formula & space group & case & functional & remark & result \\
\hline
monoclinic Sn2Pt2SbS7 & Pm & intermediate defect pair & r²SCAN+D3(BJ) & - & minimum distance between the two antimony atoms 3.701 Å \\
monoclinic ordered W0.5Mo0.5SeTe & Pm & - & PBE0@PBE & - & calculated energy band gap 2.00 eV \\
monoclinic ordered Ge1.5Si1.5N4 & C2 & indium substituting for silicon (In_Si) (site 1 of 2), substitution level 1/6 & LDA & doubtful: it includes the strain energy of another functional's geometry & substitution energy E_sub 4.40 eV \\
CdCl2 & R-3m & sheet, 2 layers & PBE+D3(BJ) & - & cleavage energy 0.20 J/m² \\